Computed values

Calculations on Bi1 Fe1 O3 (#161) with DFT-r2SCAN (remark: not the ground state) yield an average DOS within approximately ±0.2 eV of the Fermi level of 0.286 states/eV per atom, an electron spin polarization in an energy window around EF of -29.05 % and a maximum site-projected spin moment of 3.994 μB. As measured, it has an ordered moment of 3.8 μB (for Fe, approximate).

With DFT-PBEsol, we obtain for C1 N4 Ta5 (#166) (at a pressure of 4.5 GPa) an average DOS within approximately ±0.2 eV of the Fermi level of 0.369 states/eV per atom.

Calculations on Ag1 S2 Tm1 (#166) (lattice parameters set to KTmS2 values) with DFT-HSE06 (remark: doubtful: the cells may be in different spin or electronic states, so their differences needn't come from the stated change) yield an average DOS within approximately ±0.2 eV of the Fermi level of 1.000 states/eV per atom, an electron spin polarization in an energy window around EF of -92.89 % and a maximum site-projected spin moment of 1.715 μB.

With r²SCAN+D4, we obtain for Ba1 In3 Mg1 (#119) (at a pressure of 2 GPa) an average DOS within approximately ±0.2 eV of the Fermi level of 0.297 states/eV per atom.

Calculations on O6 Ru1 Ti2 (#149) (lattice parameters set to TaTi2O6 values) with DFT (LDA) yield an average DOS within approximately ±0.2 eV of the Fermi level of 0.478 states/eV per atom, an electron spin polarization in an energy window around EF of -40.47 % and a maximum site-projected spin moment of 1.127 μB.

With DFT-PBEsol, we obtain for MnFe2PdPt2 (P4mm) (on the lattice of MnFe2PdNi2) an average DOS within approximately ±0.2 eV of the Fermi level of 0.948 states/eV per atom, an electron spin polarization in an energy window around EF of 18.98 %, an arithmetic mean of the Voigt and Reuss shear moduli of 158.8 GPa, a polycrystalline Young's modulus (Hill) of 412.5 GPa, an elastic constant C11 of 591.7 GPa and an elastic constant C12 of 135.3 GPa.

Calculations on Cu1 Lu2 O4 (#139) with DFT-HSE06 yield an average DOS within approximately ±0.2 eV of the Fermi level of 0.077 states/eV per atom.

With OFR2, we obtain for Y4BiSb3 (Cmmm) (at 4 GPa) an average DOS within approximately ±0.2 eV of the Fermi level of 0.127 states/eV per atom.